Calculated properties

| Crystal | Symmetry | Method | Result |
|---|---|---|---|
| Sc2ZrZn | Imm2 | r2SCAN meta-GGA | interband ε_2 at 0.5 eV 64; interband ε_2 at 0.75 eV 40; interband ε_2 at 1 eV 33; interband ε_2 at 1.25 eV 21; interband ε_2 at 1.5 eV 23; interband ε_2 at 2 eV 20 |
| Zr3TiRh4 | P4/mmm | r2SCAN meta-GGA | interband ε_2 at 0.5 eV 84; interband ε_2 at 0.75 eV 50; interband ε_2 at 1 eV 33; interband ε_2 at 1.25 eV 30; interband ε_2 at 1.5 eV 21; interband ε_2 at 2 eV 17 |
| La3 Pt4 | R-3, #148 | r2SCAN meta-GGA | interband ε_2 at 3 eV 15; interband ε_2 at 5 eV 9.9 |
| Hf2 Pd5 Pt1 | Pbam, #55 | r2SCAN meta-GGA | interband ε_2 at 0.5 eV 2.7; interband ε_2 at 0.75 eV 2.2; interband ε_2 at 1 eV 5.3; interband ε_2 at 1.25 eV 10; interband ε_2 at 1.5 eV 14; interband ε_2 at 2 eV 31 |
| La2Pd2Cu15 | R-3m | r2SCAN meta-GGA | interband ε_2 at 0.5 eV 143; interband ε_2 at 0.75 eV 73; interband ε_2 at 1 eV 44; interband ε_2 at 1.25 eV 32; interband ε_2 at 1.5 eV 21; interband ε_2 at 2 eV 15 |
| ScHfZn | I4mm | r2SCAN meta-GGA | interband ε_2 at 3 eV 16; interband ε_2 at 5 eV 8.2 |
| Nb5Ir7 | Pmm2 | r2SCAN meta-GGA | interband ε_2 at 0.5 eV 109; interband ε_2 at 0.75 eV 78; interband ε_2 at 1 eV 52; interband ε_2 at 1.25 eV 38; interband ε_2 at 1.5 eV 33; interband ε_2 at 2 eV 29 |
| Ir2 Y2 Zn1 | C2/c, #15 | r2SCAN meta-GGA | interband ε_2 at 3 eV 15; interband ε_2 at 5 eV 7.3 |
| Si1 Ta2 | Pnma, #62 | r2SCAN meta-GGA | interband ε_2 at 3 eV 17; interband ε_2 at 5 eV 13 |
| CaPdPtIn | F-43m | r2SCAN meta-GGA | interband ε_2 at 3 eV 6.6; interband ε_2 at 5 eV 4.5 |
| Cu5 Ru1 Zn6 | Immm, #71 | r2SCAN meta-GGA | interband ε_2 at 3 eV 7.7; interband ε_2 at 5 eV 8.9 |
| Au3 Ga1 La4 | Pmm2, #25 | r2SCAN meta-GGA | interband ε_2 at 0.5 eV 70; interband ε_2 at 0.75 eV 49; interband ε_2 at 1 eV 39; interband ε_2 at 1.25 eV 27; interband ε_2 at 1.5 eV 20; interband ε_2 at 2 eV 15 |
| Pt3 Zn5 | Cmmm, #65 | r2SCAN meta-GGA | interband ε_2 at 0.5 eV 68; interband ε_2 at 0.75 eV 40; interband ε_2 at 1 eV 27; interband ε_2 at 1.25 eV 27; interband ε_2 at 1.5 eV 24; interband ε_2 at 2 eV 13 |
| As1 Ca1 P1 Pd2 | I4mm, #107 | r2SCAN meta-GGA | interband ε_2 at 0.5 eV 21; interband ε_2 at 0.75 eV 14; interband ε_2 at 1 eV 13; interband ε_2 at 1.25 eV 13; interband ε_2 at 1.5 eV 10; interband ε_2 at 2 eV 16 |
| Cu2GeTeSe2 | Imm2 | r2SCAN meta-GGA | interband ε_2 at 0.5 eV 4.9; interband ε_2 at 0.75 eV 5.7; interband ε_2 at 1 eV 6.9; interband ε_2 at 1.25 eV 13; interband ε_2 at 1.5 eV 12; interband ε_2 at 2 eV 6.1 |
| Cu5 Y2 Zn5 | Pmmm, #47 | r2SCAN meta-GGA | interband ε_2 at 0.5 eV 110; interband ε_2 at 0.75 eV 51; interband ε_2 at 1 eV 23; interband ε_2 at 1.25 eV 19; interband ε_2 at 1.5 eV 15; interband ε_2 at 2 eV 7.2 |
| Ba1 In1 Rh2 | P6_3/mmc, #194 | r2SCAN meta-GGA | interband ε_2 at 3 eV 15; interband ε_2 at 5 eV 2.9 |
| Pd5 Sb3 Sr1 | Cmcm, #63 | r2SCAN meta-GGA | interband ε_2 at 3 eV 6.9; interband ε_2 at 5 eV 6.5 |
| Sc2 Y1 Zn1 | Immm, #71 | r2SCAN meta-GGA | interband ε_2 at 3 eV 9.8; interband ε_2 at 5 eV 5.0 |
| F1 Ge1 La1 | Cmcm, #63 | r2SCAN meta-GGA | interband ε_2 at 3 eV 9.1; interband ε_2 at 5 eV 7.2 |
| SrPdSi3 | I4mm | r2SCAN meta-GGA | interband ε_2 at 3 eV 17; interband ε_2 at 5 eV 7.7 |
| Al2 Th1 | Fd-3m, #227 | r2SCAN meta-GGA | interband ε_2 at 3 eV 19; interband ε_2 at 5 eV 7.6 |
| Al1 Li2 Rh1 | F-43m, #216 | r2SCAN meta-GGA | interband ε_2 at 0.5 eV 54; interband ε_2 at 0.75 eV 36; interband ε_2 at 1 eV 19; interband ε_2 at 1.25 eV 17; interband ε_2 at 1.5 eV 13; interband ε_2 at 2 eV 14 |
| Au3 Ca2 Ga1 | Pmm2, #25 | r2SCAN meta-GGA | interband ε_2 at 3 eV 6.9; interband ε_2 at 5 eV 5.4 |
| CaMg9Pd3 | C2/m | r2SCAN meta-GGA | interband ε_2 at 0.5 eV 137; interband ε_2 at 0.75 eV 61; interband ε_2 at 1 eV 38; interband ε_2 at 1.25 eV 22; interband ε_2 at 1.5 eV 14; interband ε_2 at 2 eV 7.5 |
| VSn2 | Fddd | r2SCAN meta-GGA | interband ε_2 at 3 eV 23; interband ε_2 at 5 eV 12 |
| Al1 C1 Cr2 | R3m, #160 | r2SCAN meta-GGA | interband ε_2 at 3 eV 16; interband ε_2 at 5 eV 14 |
| HfCuAu2 | Pmmn | r2SCAN meta-GGA | interband ε_2 at 3 eV 12; interband ε_2 at 5 eV 11 |
| FeCoIr2 | I-4m2 | r2SCAN meta-GGA | interband ε_2 at 3 eV 22; interband ε_2 at 5 eV 6.9 |
| Nb1 Ni2 Sb1 | P6_3/mmc, #194 | r2SCAN meta-GGA | interband ε_2 at 0.5 eV 30; interband ε_2 at 0.75 eV 39; interband ε_2 at 1 eV 37; interband ε_2 at 1.25 eV 21; interband ε_2 at 1.5 eV 21; interband ε_2 at 2 eV 28 |
| Fe1 Ir1 Ni1 Ta1 | Pmmm, #47 | r2SCAN meta-GGA | interband ε_2 at 0.5 eV 33; interband ε_2 at 0.75 eV 30; interband ε_2 at 1 eV 30; interband ε_2 at 1.25 eV 30; interband ε_2 at 1.5 eV 31; interband ε_2 at 2 eV 40 |
| LaPtIn5 | P4/mmm | r2SCAN meta-GGA | interband ε_2 at 3 eV 12; interband ε_2 at 5 eV 7.0 |